Calculated properties

crystal	symmetry	case	functional	remark	result
Mn2SSe2	R-3m	-	HSEsol	-	net magnetization 1.60 μB/atom
Hf3S3Se2Te	P3m1, no. 156	point defect Se(Te)^{0}, relative to the pure elements, supercell of 36 atoms	DFT-LDA	doubtful: it includes the strain energy of another functional's geometry	defect formation enthalpy ΔHf -0.72 eV
IrTiGe	Pnma, no. 62	-	BEEF-vdW	-	DOS near EF (about ±0.4 eV) 0.695 states/eV per atom
MnTiBa2Se6(10-10) slab	P-3m1, no. 164	12.0-Å-thick slab	r²SCAN	not the ground state	DOS near EF (about ±0.2 eV) 0.242 states/eV per atom; degree of spin polarisation around EF 4.89 %; largest atomic spin magnetic moment 3.084 μ_B
ScYSb2	Pmmn, no. 59	-	r²SCAN	-	lattice parameter along the a axis 4.271 Å; b 6.073 Å; unit-cell parameter c 8.544 Å; mass density 5.655 g/cm^3; mean nearest-neighbour (NN) spacing 2.973 Å; minimum nearest-neighbour distance 2.945 Å
Sc2InS	R3m	-	GGA-PBEsol	-	DOS near EF (about ±0.2 eV) 0.540 states/eV per atom; Fermi velocity averaged over the Fermi surface 3.583 10⁵ m/s; Voigt–Reuss–Hill shear modulus 47.18 GPa; Hill-averaged Young's modulus 118.5 GPa; C11 133.7 GPa; C12 44.28 GPa
SrAs(100) slab	Immm, no. 71	6.9-Å-thick slab	GGA-PBEsol	-	work function Φ 2.96 eV
Nb2ZrCN2	P-3m1, no. 164	-	DFT-LDA	-	DOS near EF (about ±0.4 eV) 0.389 states/eV per atom
Ba3NaSbO6	R-3c, no. 167	point defect V(O)^{0}, 44-atom supercell	HSE	-	computed largest energy gap near the Fermi level 3.036 eV; computed energy separation between the highest filled and lowest empty states 3.036 eV
InMoF6	R-3, no. 148	point defect Nb(Mo), sublattice concentration 1/4	r²SCAN	doubtful	computed largest energy gap near the Fermi level 1.230 eV
Ga2Al5BAs8	Fmm2	neutral As vacancy (site 2 of 4), 32-atom cell, from the pure elements	SevenNet-l3i5 (machine-learned potential)	-	defect formation enthalpy ΔHf 3.16 eV
BiAgMg	P4/nmm, no. 129	-	r²SCAN	-	DOS near EF (about ±0.2 eV) 0.146 states/eV per atom